| Compound | Symmetry | System | Theory | Electronic DOS in a window of about ±0.4 eV centered on the Fermi energy [states/eV per atom] |
|---|---|---|---|---|
| tetragonal Sr2Cu3InGe4 | P-4m2, No. 115 | Hg substitutional on In, substitution level 1/4 | r²SCAN | 0.317 |